Task: estimate the DFT (PBEsol) result for a (110) film of CrTi2Te4 (about 7 Å thick (on the ordered crystal's own axes)).
Answer: magnetic moment 0.51 μ_B/atom

Task: estimate the SevenNet-0 (machine-learned potential) result for Ag7AuAl6 (Amm2) (remark: doubtful: the cell and its end members may not have kept one structure).
Answer: mixing enthalpy with respect to I4/mmm Au4Al3 and I4/mmm Ag4Al3 -3.485 meV per atom

Task: estimate the HSEsol result for the (101) facet of YAu4Sn (P4/mmm) (13.5 Å film).
Answer: density of states N(E) averaged over approximately EF ± 0.2 eV 0.320 states/eV per atom

Task: estimate the DFT (PBEsol) result for the (110) facet of Nb2CN (Cmc21) (8.2 Å film).
Answer: electron work function 3.03 eV

Q: What does WC give for Zr2Si2TeSe (P4mm)?
A: The density of states N(E) averaged over approximately EF ± 0.4 eV is 0.203 states/eV per atom.

Task: estimate the DFT (r2SCAN) result for Ni replacing Co (Ni_Co) (site 1 of 3) in UCo3 (C2/m) (1 in 27).
Answer: density of states N(E) averaged over approximately EF ± 0.4 eV 1.453 states/eV per atom

Q: What does PET-OMat-S (machine-learned potential) give for MgCu3Zn2 (P63/mmc)?
A: The bulk modulus K is 88 GPa.

Q: What does DFT (r2SCAN) give for Nb2MoCu (P4/mmm)?
A: The cell parameter a is 3.258 Å and the c-axis length is 5.977 Å.

Task: estimate the DFT (PBEsol) result for Nb6Ta3Mo2Ti (Immm).
Answer: density of states N(E) averaged over approximately EF ± 0.4 eV 1.215 states/eV per atom and mixing enthalpy with respect to Immm Nb6Mo5Ti and Immm Nb6Ta5Ti 5.807 meV per atom

Q: What does DFT (r2SCAN) give for a bismuth-on-aluminum substitution (site 1 of 7) in MoAl4 intermetallic (No. 8) (2.08% Bi substitution)?
A: The cell parameter a is 5.265 Å, the b lattice parameter is 17.77 Å, the c-axis length is 5.215 Å, the average of the 13 shortest interatomic distances from the doping site is 2.996 Å and the relative variation of the volume per atom is 1.170 %.

Q: What does HISS give for a neutral Au vacancy defect (Vac_Au) (site 1 of 3) in Au3Cu5Sn8 (P3m1) (48-atom cell)?
A: The density of states N(E) averaged over approximately EF ± 0.4 eV is 0.288 states/eV per atom.

Q: What does DFT (PBEsol) give for Na7PbLi8S8 (Cm) (far pair)?
A: The pair association energy (negative favors association) is -0.303 eV.

Q: What does DFT (PBEsol) give for the (001) facet of In3Te (Pnma) (9.7 Å film)?
A: The surface energy σ is 0.31 J m⁻².

Q: What does DFT (r2SCAN) give for Mn replacing Mo (Mn_Mo) (site 6 of 7) in Nb3Mo13 (Amm2) (1 in 26)?
A: The ΔE_sub is 0.99 eV.

Q: What does PBEsol+U give for NdNiSb2 (P4/nmm)?
A: The volume is 23.6 Å³ per atom.

Q: What does DFT (r2SCAN) give for the (10-11) facet of Pd3S2 (R32) (4.4 Å film)?
A: The electron work function is 4.90 eV.

Task: estimate the PET-OMat-S (machine-learned potential) result for ZnWSe4 (Pnc2).
Answer: isotropic shear modulus μ (Hill approximation) 25.17 GPa, Young's modulus (Voigt–Reuss–Hill average) 65.38 GPa, Poisson's ratio (Voigt–Reuss–Hill average) 0.298, polycrystalline P-wave velocity 3.518 km s⁻¹, polycrystalline transverse sound velocity 1.885 km s⁻¹ and ΘD (elastic) 223.4 K

Task: estimate the r2SCAN+D3(BJ) result for Rh substituting for In (site 1 of 2) in bixbyite In2O3 (Ia-3) (1 in 16).
Answer: ΔE_sub 2.54 eV

Task: estimate the HSEsol result for the (100) facet of BaPt4Si4 (I4/m) (16.9 Å film) (remark: doubtful: it includes the strain energy of another functional's geometry).
Answer: surface energy σ 1.44 J m⁻²

Task: estimate the rev-vdW-DF2 result for a neutral Ta vacancy (site 2 of 2) in ZrTa3C4 (Pmmm) (32-atom cell).
Answer: density of states N(E) averaged over approximately EF ± 0.4 eV 0.260 states/eV per atom

Task: estimate the r2SCAN+SOC result for a neutral Li interstitial in Al3N2As (P3m1) (36-atom cell).
Answer: density of states N(E) averaged over approximately EF ± 0.4 eV 0.096 states/eV per atom

Task: estimate the HISS+SOC result for the (010) facet of YSc5S6 (C2/m) (11.0 Å film).
Answer: calculated energy band gap 0.00 eV

Q: What does HSE06+D3(BJ) give for a sheet of Hf3TiS5Se3 (Cm) (2 layers)?
A: The calculated energy band gap is 1.18 eV.

Task: estimate the hybrid DFT (HSE06) result for the (100) surface of HfGe2BiO8 (I-4m2) (6.8 Å film).
Answer: calculated energy band gap 0.00 eV